{"formula": "amorphous indium gallium zinc oxide with an atomic ratio of In:Ga:Zn = 1:4:1", "case": "O atom (bonded to 1 In and 2 Ga; 2.89 Å from the defect) at interstitial H (charge -1; as H on metal; nearest metals Ga at 1.6 Å, Zn at 1.8 Å, Ga at 2.8 Å, Ga at 2.9 Å and Ga at 3.0 Å)", "xc": "DFT (r2SCAN)", "remark": "not checked against measurements; a learned potential made the glass; usually not the lowest form at this charge; without the cell's charged background, about 0.2 eV higher per unit of positive charge; with the core hole its sign may differ", "initial-state O 1s binding-energy shift (relative to its element's mean in the defect-free film) [eV]": 0.07, "initial-state O 1s binding-energy shift (relative to the same atom without the defect) [eV]": -0.12}
{"formula": "amorphous Ga-Zn oxide (Ga:Zn = 1:5)", "case": "O atom (bonded to 1 Ga and 3 Zn; 3.17 Å from the defect) at an O vacancy holding one H (charge +1; as H on metal; the missing O was bonded to 1 Ga and 3 Zn; nearest metals Ga at 1.7 Å, Zn at 2.0 Å, Zn at 2.3 Å, Zn at 2.4 Å and Zn at 3.4 Å)", "xc": "DFT (r2SCAN)", "remark": "not checked against measurements; a learned potential made the glass; without the cell's charged background, about 0.2 eV higher per unit of positive charge; with the core hole its sign may differ", "initial-state O 1s binding-energy shift (relative to its element's mean in the defect-free film) [eV]": 0.20, "initial-state O 1s binding-energy shift (relative to the same atom without the defect) [eV]": 0.07}